DFT results

r2SCAN+rVV10 predicts that CaMo6Se8 (R-3) has a current spin polarization P (majority minus minority) of 0.00 %, an rms group velocity of electrons at the Fermi energy of 1.35 10⁵ m/s, a min. plasma freq. over all directions of 1.08 eV, a ρλ product of 66.3 10⁻¹⁶ Ω m², a (ρλ)_min (best transport axis) of 61.5 10⁻¹⁶ Ω m² and a worst-axis ρλ product of 69.0 10⁻¹⁶ Ω m². r²SCAN gives Sc2NiS (Cmcm) a current spin polarization P (majority minus minority) of 0.00 %, a min. plasma freq. over all directions of 1.54 eV, a maximum directional plasma frequency ω_p,max of 4.01 eV, a ρλ product of 15.4 10⁻¹⁶ Ω m², a (ρλ)_min (best transport axis) of 11.2 10⁻¹⁶ Ω m² and a worst-axis ρλ product of 54.7 10⁻¹⁶ Ω m². r2SCAN+rVV10 gives Nb3S2 (Pnma) a current spin polarization P (majority minus minority) of 0.00 %, an rms group velocity of electrons at the Fermi energy of 2.97 10⁵ m/s, a min. plasma freq. over all directions of 1.39 eV, a ρλ product of 26.9 10⁻¹⁶ Ω m², a (ρλ)_min (best transport axis) of 13.3 10⁻¹⁶ Ω m² and a worst-axis ρλ product of 74.8 10⁻¹⁶ Ω m². r²SCAN predicts that B4Ti3Zn (Pmmm) has a current spin polarization P (majority minus minority) of 0.00 %, a min. plasma freq. over all directions of 2.10 eV, a maximum directional plasma frequency ω_p,max of 3.28 eV, a ρλ product of 26.5 10⁻¹⁶ Ω m², a (ρλ)_min (best transport axis) of 19.4 10⁻¹⁶ Ω m² and a worst-axis ρλ product of 44.6 10⁻¹⁶ Ω m². r²SCAN gives S6Ti3Tl (P-3m1) a current spin polarization P (majority minus minority) of 0.00 %, a min. plasma freq. over all directions of 0.41 eV, a maximum directional plasma frequency ω_p,max of 2.84 eV, a ρλ product of 35.2 10⁻¹⁶ Ω m², a (ρλ)_min (best transport axis) of 23.9 10⁻¹⁶ Ω m² and a worst-axis ρλ product of 699.5 10⁻¹⁶ Ω m². r²SCAN predicts that Nb5Se8Sr (C2/m) has a current spin polarization P (majority minus minority) of 0.00 %, a min. plasma freq. over all directions of 0.54 eV, a maximum directional plasma frequency ω_p,max of 2.97 eV, a ρλ product of 59.4 10⁻¹⁶ Ω m², a (ρλ)_min (best transport axis) of 21.7 10⁻¹⁶ Ω m² and a worst-axis ρλ product of 571.0 10⁻¹⁶ Ω m². r2SCAN+rVV10 predicts that Ni2SnY2 (Immm) has a current spin polarization P (majority minus minority) of 0.00 %, an rms group velocity of electrons at the Fermi energy of 3.79 10⁵ m/s, a min. plasma freq. over all directions of 2.85 eV, a ρλ product of 16.0 10⁻¹⁶ Ω m², a (ρλ)_min (best transport axis) of 13.8 10⁻¹⁶ Ω m² and a worst-axis ρλ product of 23.2 10⁻¹⁶ Ω m². r²SCAN predicts that NiSc (Pm-3m) has a current spin polarization P (majority minus minority) of 0.00 %, a min. plasma freq. over all directions of 6.58 eV, a maximum directional plasma frequency ω_p,max of 6.58 eV, a ρλ product of 7.2 10⁻¹⁶ Ω m², a (ρλ)_min (best transport axis) of 7.2 10⁻¹⁶ Ω m² and a worst-axis ρλ product of 7.2 10⁻¹⁶ Ω m². r²SCAN gives Ba2Cd6Mg (P-3m1) a current spin polarization P (majority minus minority) of 0.00 %, a min. plasma freq. over all directions of 3.93 eV, a maximum directional plasma frequency ω_p,max of 4.37 eV, a ρλ product of 16.6 10⁻¹⁶ Ω m², a (ρλ)_min (best transport axis) of 15.8 10⁻¹⁶ Ω m² and a worst-axis ρλ product of 18.2 10⁻¹⁶ Ω m². r²SCAN predicts that HfO4Sc3 (Cmmm) has a current spin polarization P (majority minus minority) of 0.00 %, a min. plasma freq. over all directions of 5.13 eV, a maximum directional plasma frequency ω_p,max of 6.27 eV, a ρλ product of 9.6 10⁻¹⁶ Ω m², a (ρλ)_min (best transport axis) of 8.6 10⁻¹⁶ Ω m² and a worst-axis ρλ product of 11.2 10⁻¹⁶ Ω m². r²SCAN gives Hf3N4Y (P63/mmc) a current spin polarization P (majority minus minority) of 0.00 %, a min. plasma freq. over all directions of 4.67 eV, a maximum directional plasma frequency ω_p,max of 6.37 eV, a ρλ product of 12.8 10⁻¹⁶ Ω m², a (ρλ)_min (best transport axis) of 9.5 10⁻¹⁶ Ω m² and a worst-axis ρλ product of 15.5 10⁻¹⁶ Ω m². r²SCAN predicts that IrTe2 (P-3m1) has a current spin polarization P (majority minus minority) of 0.00 %, a min. plasma freq. over all directions of 4.04 eV, a maximum directional plasma frequency ω_p,max of 5.49 eV, a ρλ product of 13.2 10⁻¹⁶ Ω m², a (ρλ)_min (best transport axis) of 11.3 10⁻¹⁶ Ω m² and a worst-axis ρλ product of 20.1 10⁻¹⁶ Ω m². r2SCAN+rVV10 predicts that La3Ti4O12 (Amm2) has a current spin polarization P (majority minus minority) of 0.00 %, an rms group velocity of electrons at the Fermi energy of 2.75 10⁵ m/s, a min. plasma freq. over all directions of 1.87 eV, a ρλ product of 32.3 10⁻¹⁶ Ω m², a (ρλ)_min (best transport axis) of 26.5 10⁻¹⁶ Ω m² and a worst-axis ρλ product of 40.5 10⁻¹⁶ Ω m². r²SCAN predicts that Li2PdGe (F-43m) has a current spin polarization P (majority minus minority) of 0.00 %, a min. plasma freq. over all directions of 7.47 eV, a maximum directional plasma frequency ω_p,max of 7.47 eV, a ρλ product of 8.4 10⁻¹⁶ Ω m², a (ρλ)_min (best transport axis) of 8.4 10⁻¹⁶ Ω m² and a worst-axis ρλ product of 8.4 10⁻¹⁶ Ω m². r²SCAN predicts that Bi2K5Sb2 (C2/m) has a current spin polarization P (majority minus minority) of 0.00 %, a min. plasma freq. over all directions of 0.43 eV, a maximum directional plasma frequency ω_p,max of 1.85 eV, a ρλ product of 117.2 10⁻¹⁶ Ω m², a (ρλ)_min (best transport axis) of 47.4 10⁻¹⁶ Ω m² and a worst-axis ρλ product of 735.7 10⁻¹⁶ Ω m². r²SCAN predicts that Dy2Rh12As7 (P-3) has a current spin polarization P (majority minus minority) of 0.00 %, a min. plasma freq. over all directions of 1.87 eV, a maximum directional plasma frequency ω_p,max of 2.77 eV, a ρλ product of 24.9 10⁻¹⁶ Ω m², a (ρλ)_min (best transport axis) of 16.7 10⁻¹⁶ Ω m² and a worst-axis ρλ product of 33.0 10⁻¹⁶ Ω m². r²SCAN gives polydymite (Ni3S4) a current spin polarization P (majority minus minority) of 65 %, a min. plasma freq. over all directions of 2.89 eV, a maximum directional plasma frequency ω_p,max of 2.89 eV, a ρλ product of 22.8 10⁻¹⁶ Ω m², a (ρλ)_min (best transport axis) of 22.8 10⁻¹⁶ Ω m² and a worst-axis ρλ product of 22.8 10⁻¹⁶ Ω m². r²SCAN gives WC-type HfS (P-6m2) a current spin polarization P (majority minus minority) of 0.00 %, a min. plasma freq. over all directions of 0.93 eV, a maximum directional plasma frequency ω_p,max of 1.19 eV, a ρλ product of 202.2 10⁻¹⁶ Ω m², a (ρλ)_min (best transport axis) of 180.0 10⁻¹⁶ Ω m² and a worst-axis ρλ product of 215.4 10⁻¹⁶ Ω m². r²SCAN gives Au4In2Pd (I4/mmm) a current spin polarization P (majority minus minority) of 0.00 %, a min. plasma freq. over all directions of 4.37 eV, a maximum directional plasma frequency ω_p,max of 7.59 eV, a ρλ product of 12.2 10⁻¹⁶ Ω m², a (ρλ)_min (best transport axis) of 9.7 10⁻¹⁶ Ω m² and a worst-axis ρλ product of 25.3 10⁻¹⁶ Ω m². r²SCAN predicts that PPdSr (P63/mmc) has a current spin polarization P (majority minus minority) of 0.00 %, a min. plasma freq. over all directions of 0.86 eV, a maximum directional plasma frequency ω_p,max of 5.85 eV, a ρλ product of 16.9 10⁻¹⁶ Ω m², a (ρλ)_min (best transport axis) of 11.6 10⁻¹⁶ Ω m² and a worst-axis ρλ product of 161.6 10⁻¹⁶ Ω m². r²SCAN predicts that Ca2HgTl (Amm2) has a current spin polarization P (majority minus minority) of 0.00 %, a min. plasma freq. over all directions of 1.93 eV, a maximum directional plasma frequency ω_p,max of 5.25 eV, a ρλ product of 22.5 10⁻¹⁶ Ω m², a (ρλ)_min (best transport axis) of 12.2 10⁻¹⁶ Ω m² and a worst-axis ρλ product of 64.5 10⁻¹⁶ Ω m². r2SCAN+rVV10 gives As3Sn4 (R-3m) a current spin polarization P (majority minus minority) of 0.00 %, an rms group velocity of electrons at the Fermi energy of 9.39 10⁵ m/s, a min. plasma freq. over all directions of 3.86 eV, a ρλ product of 19.0 10⁻¹⁶ Ω m², a (ρλ)_min (best transport axis) of 16.1 10⁻¹⁶ Ω m² and a worst-axis ρλ product of 29.6 10⁻¹⁶ Ω m². r²SCAN gives SbSe3Y4 (R-3m) a current spin polarization P (majority minus minority) of 0.00 %, a min. plasma freq. over all directions of 3.90 eV, a maximum directional plasma frequency ω_p,max of 4.76 eV, a ρλ product of 18.3 10⁻¹⁶ Ω m², a (ρλ)_min (best transport axis) of 16.4 10⁻¹⁶ Ω m² and a worst-axis ρλ product of 23.6 10⁻¹⁶ Ω m². r2SCAN+rVV10 predicts that Bi2Pd2Sr (P21/m) has a current spin polarization P (majority minus minority) of 0.00 %, an rms group velocity of electrons at the Fermi energy of 5.93 10⁵ m/s, a min. plasma freq. over all directions of 2.85 eV, a ρλ product of 19.9 10⁻¹⁶ Ω m², a (ρλ)_min (best transport axis) of 16.0 10⁻¹⁶ Ω m² and a worst-axis ρλ product of 35.5 10⁻¹⁶ Ω m². r²SCAN predicts that Hf2NTi (P63/mmc) has a current spin polarization P (majority minus minority) of 0.00 %, a min. plasma freq. over all directions of 2.93 eV, a maximum directional plasma frequency ω_p,max of 3.61 eV, a ρλ product of 13.5 10⁻¹⁶ Ω m², a (ρλ)_min (best transport axis) of 11.9 10⁻¹⁶ Ω m² and a worst-axis ρλ product of 18.3 10⁻¹⁶ Ω m². r²SCAN predicts that HfN4Y3 (Cmmm) has a current spin polarization P (majority minus minority) of 0.00 %, a min. plasma freq. over all directions of 4.74 eV, a maximum directional plasma frequency ω_p,max of 5.01 eV, a ρλ product of 19.0 10⁻¹⁶ Ω m², a (ρλ)_min (best transport axis) of 18.3 10⁻¹⁶ Ω m² and a worst-axis ρλ product of 20.4 10⁻¹⁶ Ω m². r2SCAN+rVV10 predicts that In5Te6 (C2/m) has a current spin polarization P (majority minus minority) of 0.00 %, an rms group velocity of electrons at the Fermi energy of 8.67 10⁵ m/s, a min. plasma freq. over all directions of 3.84 eV, a ρλ product of 28.0 10⁻¹⁶ Ω m², a (ρλ)_min (best transport axis) of 24.6 10⁻¹⁶ Ω m² and a worst-axis ρλ product of 30.5 10⁻¹⁶ Ω m². r²SCAN predicts that HfLaN2 (R-3m) has a current spin polarization P (majority minus minority) of 0.00 %, a min. plasma freq. over all directions of 4.56 eV, a maximum directional plasma frequency ω_p,max of 5.62 eV, a ρλ product of 13.8 10⁻¹⁶ Ω m², a (ρλ)_min (best transport axis) of 12.4 10⁻¹⁶ Ω m² and a worst-axis ρλ product of 17.7 10⁻¹⁶ Ω m². r²SCAN gives WC-type HfN a current spin polarization P (majority minus minority) of 0.00 %, a min. plasma freq. over all directions of 0.50 eV, a maximum directional plasma frequency ω_p,max of 0.90 eV, a ρλ product of 239.0 10⁻¹⁶ Ω m², a (ρλ)_min (best transport axis) of 153.7 10⁻¹⁶ Ω m² and a worst-axis ρλ product of 330.9 10⁻¹⁶ Ω m². r2SCAN+rVV10 gives CuIn4 (Im-3m) a current spin polarization P (majority minus minority) of 0.00 %, an rms group velocity of electrons at the Fermi energy of 12.11 10⁵ m/s, a min. plasma freq. over all directions of 8.19 eV, a ρλ product of 9.2 10⁻¹⁶ Ω m², a (ρλ)_min (best transport axis) of 9.2 10⁻¹⁶ Ω m² and a worst-axis ρλ product of 9.2 10⁻¹⁶ Ω m². r²SCAN gives HfNi2 (I4/mmm) a current spin polarization P (majority minus minority) of 0.00 %, a min. plasma freq. over all directions of 3.23 eV, a maximum directional plasma frequency ω_p,max of 5.25 eV, a ρλ product of 9.5 10⁻¹⁶ Ω m², a (ρλ)_min (best transport axis) of 7.5 10⁻¹⁶ Ω m² and a worst-axis ρλ product of 20.2 10⁻¹⁶ Ω m². r2SCAN+rVV10 predicts that As3Ba4 (I-43d) has a current spin polarization P (majority minus minority) of -1 %, an rms group velocity of electrons at the Fermi energy of 1.47 10⁵ m/s, a min. plasma freq. over all directions of 1.41 eV, a ρλ product of 42.9 10⁻¹⁶ Ω m², a (ρλ)_min (best transport axis) of 42.9 10⁻¹⁶ Ω m² and a worst-axis ρλ product of 42.9 10⁻¹⁶ Ω m².